{"compound": "Pd2In", "space_group": "Pnma", "method": "WC", "density of states within about 0.4 eV of the Fermi energy [states/eV per atom]": 0.400}
{"compound": "Co3Ru3W2", "space_group": "P-6m2", "system": "substitutional Mo on the W site (site 2 of 2), substituted fraction x = 1/6", "method": "r2SCAN", "density of states within about 0.4 eV of the Fermi energy [states/eV per atom]": 0.818}
{"compound": "PdNiCo3Fe5", "space_group": "Cm", "method": "r2SCAN", "density of states within about 0.4 eV of the Fermi energy [states/eV per atom]": 0.770, "spin polarisation of the electronic states near the Fermi level [%]": -65.55, "highest spin magnetic moment among all atomic sites [μB]": 3.083}
{"compound": "Sn3AlAu4Sr2", "space_group": "P-4m2", "method": "r2SCAN", "density of states within about 0.4 eV of the Fermi energy [states/eV per atom]": 0.368}
{"compound": "ordered Ag3In0.5Al0.5", "space_group": "P4/mmm", "system": "substitutional Cd on the Ag site (next to 8 Ag, 2 Al and 2 In), substituted fraction x = 1/24", "method": "r2SCAN", "density of states within about 0.4 eV of the Fermi energy [states/eV per atom]": 0.277}
{"compound": "AlTi2LaO6", "space_group": "Pmc21", "method": "LDA", "density of states within about 0.4 eV of the Fermi energy [states/eV per atom]": 0.456}
{"compound": "LaIrNi2", "space_group": "R3m", "system": "Mn substituting for Ir, 1 in 8", "method": "SOGGA", "density of states within about 0.4 eV of the Fermi energy [states/eV per atom]": 0.894, "spin polarisation of the electronic states near the Fermi level [%]": -0.93, "total magnetization of the cell [μB]": 2.877, "highest spin magnetic moment among all atomic sites [μB]": 2.985}
{"compound": "TiY5N6", "space_group": "C2/m", "method": "PBEsol", "density of states within about 0.4 eV of the Fermi energy [states/eV per atom]": 0.155, "Hill shear modulus [GPa]": 136.4, "VRH Young's modulus [GPa]": 328.5, "Voigt-Reuss-Hill Poisson ratio ν_VRH": 0.204, "aggregate compressional wave velocity VP [km s⁻¹]": 7.825, "isotropic aggregate VS [km s⁻¹]": 4.771}
{"compound": "MgZr2As2", "space_group": "P4/mbm", "system": "Sc substituting for Zr, 1 in 12", "method": "PBEsol", "density of states within about 0.4 eV of the Fermi energy [states/eV per atom]": 0.537}
{"compound": "Ga3ZnAg4La2", "space_group": "P-4m2", "system": "neutral La vacancy, 30-atom host supercell", "method": "r2SCAN", "density of states within about 0.4 eV of the Fermi energy [states/eV per atom]": 0.578}
{"compound": "Al6Cu2IrRu3", "space_group": "P4mm", "method": "vdW-DF2", "density of states within about 0.4 eV of the Fermi energy [states/eV per atom]": 0.427}
{"compound": "InAgPdHf", "space_group": "F-43m", "method": "PBEsol", "density of states within about 0.4 eV of the Fermi energy [states/eV per atom]": 0.392}
{"compound": "Ni2Co4Mn", "space_group": "Cm", "method": "MGGAC", "density of states within about 0.4 eV of the Fermi energy [states/eV per atom]": 0.887, "spin polarisation of the electronic states near the Fermi level [%]": -61.07, "highest spin magnetic moment among all atomic sites [μB]": 3.139}
{"compound": "RuVNb4", "space_group": "P4/mmm", "method": "PBEsol", "density of states within about 0.4 eV of the Fermi energy [states/eV per atom]": 0.909}
{"compound": "La8Ge3Se5", "space_group": "R-3m", "system": "neutral Ge vacancy, 32-atom host supercell", "method": "PBEsol", "density of states within about 0.4 eV of the Fermi energy [states/eV per atom]": 0.487}
{"compound": "VMo2TaS8", "space_group": "Pmm2", "system": "Cr substituting for Mo (site 2 of 2), 1 in 4", "method": "rVV10", "density of states within about 0.4 eV of the Fermi energy [states/eV per atom]": 0.532, "spin polarisation of the electronic states near the Fermi level [%]": -7.93, "total magnetization of the cell [μB]": 0.836, "highest spin magnetic moment among all atomic sites [μB]": 1.061}
{"compound": "PdTiGe", "space_group": "P-62m", "system": "substitutional Pb on the Pd site, substituted fraction x = 1/9", "method": "PBEsol", "density of states within about 0.4 eV of the Fermi energy [states/eV per atom]": 0.712}
{"compound": "AlB2-type CrB2", "space_group": "P6/mmm", "system": "Al substituting for Cr, 25% Al", "method": "revTPSS", "density of states within about 0.4 eV of the Fermi energy [states/eV per atom]": 0.367, "spin polarisation of the electronic states near the Fermi level [%]": 31.64, "total magnetization of the cell [μB]": 4.875, "highest spin magnetic moment among all atomic sites [μB]": 1.659}
{"compound": "Sn2MoNb5", "space_group": "P-4m2", "system": "neutral Sn vacancy, 32-atom host supercell", "method": "SG4", "density of states within about 0.4 eV of the Fermi energy [states/eV per atom]": 1.080}
{"compound": "AuCaSrSi3", "space_group": "Fmmm", "system": "substitutional As on the Si site (site 1 of 2), substituted fraction x = 1/12", "method": "SG4", "density of states within about 0.4 eV of the Fermi energy [states/eV per atom]": 0.260}
{"compound": "Nb10Ga3Sn3", "space_group": "P1", "method": "BEEF-vdW", "density of states within about 0.4 eV of the Fermi energy [states/eV per atom]": 0.648}
{"compound": "RhLaP", "space_group": "I41md", "method": "HSE06", "density of states within about 0.4 eV of the Fermi energy [states/eV per atom]": 0.410}
{"compound": "Al2WV3C2", "space_group": "P3m1", "system": "neutral W vacancy, 32-atom host supercell", "method": "HSE06", "density of states within about 0.4 eV of the Fermi energy [states/eV per atom]": 0.377}
{"compound": "ZnLa2Ca", "space_group": "P4/mmm", "system": "neutral La vacancy, 32-atom host supercell", "method": "r2SCAN", "density of states within about 0.4 eV of the Fermi energy [states/eV per atom]": 1.095}